We ran r2SCAN ΔSCF on r2SCAN+rVV10 geometries on a C atom (bonded to 2 H, N and C; one of 2 alike) of gaseous trimethyl(pyrrolidino)silane (SiMe3(NC4H8)) (isolated molecule) and found that its binding energy Eb of the carbon 1s level with respect to the vacuum level on a scale anchored to one measured peak is 291.01 eV, its XPS chemical shift of C 1s vs. C bonded to 4 H in CH₄(g) is 0.17 eV, its C 1s initial-state shift vs. C bound to 4 H in CH₄(g) is 1.12 eV and its C 1s final-state shift (screening part only) vs. C bonded to 4 H in CH₄(g) is -0.95 eV.
We ran optB88-vdW//rev-vdW-DF2 on HCl* dissociation into Cl* and H* on N-covered Rh(111) (6.0 N atoms nm⁻²) (1.01 nm² cell) (remark: the same calculation in rev-vdW-DF2 missed its lab check on clean surfaces' barriers; the layer has a lower arrangement that the search missed; the layer rearranges into a lower form than its reference; any barrier to entering the layer is left out) and found that its apparent activation barrier, referenced to the gas-phase reactant is -0.46 eV.
We ran HSE06-D3(BJ)//r2SCAN+rVV10 on the reaction H2O(g) → OH* + H* (dissociative adsorption; OH goes to the In atom and H to the N atom) at two bonded surface atoms (bare In and bare N) on clean (10-10) surface of InN (1.61 nm² cell) (remark: not checked against measurements) and found that its reactant adsorption energy (negative if bound) is -0.82 eV and its reaction energy relative to the separated reactants is -2.28 eV.
We ran r2SCAN+rVV10 on the etch step *MoF4 + *F → MoF5(g) (the Mo is an adatom, and takes F from the terrace) on Mo(110) with a terrace F density of 8.0 per nm² (1.12 nm² cell) and found that its ΔE_ZPE for the activation barrier is 0.01 eV.
We ran rev-vdW-DF2 on BH₂N(C(CH₃)(NCH₃))(CH₃)* on Ru(10-15) and found that its adsorption-induced change in zero-point energy is -0.07 eV, its net Bader charge of the adsorbate is -0.62 e, its ΔWF on adsorption, 1.35 nm² per adsorbate is -0.77 eV and its upper end of the adsorbate's harmonic vibrational spectrum is 3034 cm^-1.
We ran r2SCAN on a free-standing 1.7 nm thick (001) film of TiSi2 in Fddd (with a the shortest axis and c the longest, 8 atomic layers, with 5.1 F atoms/nm² adsorbed in an ordered layer on the top face, 300 K, current along [1-10], by projection on atomic spheres) and found that its relative contribution of atomic layer 6 from the top (titanium and silicon) to the ballistic conductance is 12.2 %, its relative contribution of atomic layer 7 from the top (titanium and silicon) to the ballistic conductance is 11.3 % and its relative contribution of atomic layer 8 from the top (titanium and silicon) to the ballistic conductance is 18.3 %.
When the gas-phase reaction Ti(allyl)Cl3 → TiCl3 + allyl is calculated with ωB97M-V//PBE0-D3(BJ) (remark: not checked against measurements; unsure, as CCSD(T) disagrees), the bond-breaking enthalpy at 298 K is 158.4 kJ/mol, the ΔrG (298 K, 1 bar) is 107 kJ/mol, the ΔrG (500 K, 1 bar) is 72 kJ/mol and the ΔrG (700 K, 1 bar) is 38 kJ/mol.
When the complex formed by interstitial hydrogen and a lattice vacancy in c-Si (in its lowest form at each charge) is calculated with r2SCAN (remark: the spin is unsure), the (0/-) charge transition level above the VBM is 0.55 eV, the pressure coefficient of the energy separation from the VBM up to the (0/-1) level is 5 meV/GPa and the pressure coefficient of EC − ε(0/-1) is -23 meV/GPa.
We ran HSE06 (relaxed in HSE06) on interstitial H in amorphous Ga2O3 (180-atom sample no. 7) (remark: a learned potential made the glass; the activation energy is too high, to judge by measurements) and found that its effective long-range hopping barrier with the deepest site as energy zero, charge +1 is 1.30 eV.
We ran ωB97X-D3(BJ) on gaseous LiCl (name: lithium chloride) and found that its ZPVE is 0.041 eV and its ωe is 659 cm^-1.
When H at an interstitial site in amorphous In-Zn oxide (In:Zn = 5:1 at. ratio) (174-atom sample no. 1) is calculated with HISS + transition-state theory with r2SCAN prefactors (remark: a learned potential made the glass; the activation energy is too high, to judge by measurements), the Arrhenius Ea of defect diffusivity D, charge +1, 100–400 °C is 1.23 eV and the log10 of the diffusion pre-exponential factor D0 in cm²/s, charge state +1, 100 to 400 °C is -1.5.
We ran r2SCAN+rVV10 on a free-standing (110) film of 8 cation layers cut from monoclinic (P21/c) HfO2 (with 1 H2O taken up on each face per 38 Å² cell) (remark: not checked against measurements; sensitive to the arrangement of H) and found that its magnitude of the vacuum-level step across the film is 0.00 eV and its ionisation energy change ΔIE from the bare film (bulk band-edge reference, two-face average) is 0.73 eV.
We ran r2SCAN on r2SCAN+rVV10 geometries on an Al atom (in C2H6Al; bonded to 2 C, and to F of the surface) of reacted AlMe3 (split into C2H6AlF (with F from the slab, with no bond to the surface) and CH3 (on Si)) on β-Si3N4(0001) with 6.0 F and 6.0 NH per nm² (coverage 0.67 per nm²) (remark: other products may be lower) and found that its initial-state Bader charge of Al (no core hole) is 2.31 e, its Bader charge on Al in the core-hole state, including the charge of the hole is 2.42 e and its screening electrons gained by the adsorbate with the core hole (Bader count, which overstates charge transfer) is 0.19.
We ran ωB97X-D3(BJ) on gaseous Sn(NMe2)2⁺ (doublet, cation of: bis(dimethylamido)tin) and found that its smallest tin–nitrogen internuclear separation (central atom to ligand) is 1.980 angstrom, its maximum centre-to-ligand Sn–N distance is 2.277 angstrom and its ∠N–Sn–N is 92 °.
We ran optB88-vdW//r2SCAN+rVV10 on the reaction [C2H3O2]* + HfCp2Me2 → Me* + [C2H3O2]Hf(C5H5)2Me (HfCp2Me2 = bis(cyclopentadienyl)dimethylhafnium) at a full inhibitor layer of acetic acid (bound by AcOH + OH* → C2H3O2* + H2O; 3.4 per nm²) on amorphous SiO2 with 4.1 OH per nm² (1.45 nm² cell) (remark: not checked against measurements; one patch of a glass that a learned potential made; the slab has a lower form) and found that its ΔE, separated reactants → adsorbed products is -1.93 eV.
We ran PBEsol ΔSCF on HSE06+D3(BJ) geometries on an O atom (bonded to 4 Al at 1.90 to 1.96 Å; 6.5 Å into the amorphous Al2O3 from the interface) in a stack of Al₂O₃ (amorphous) on MoS₂ (monolayer) (remark: atoms' shifts narrowly missed their lab check; one small model of the interface) and found that its ΔBE(O 1s) vs. the amorphous Al₂O₃ interior mean is 0.51 eV, its O 1s binding-energy shift in the initial-state approximation, referenced to the mean line inside the amorphous Al₂O₃ layer is 0.57 eV and its screening contribution to the O 1s binding energy shift relative to the average in the amorphous Al₂O₃ interior is -0.06 eV.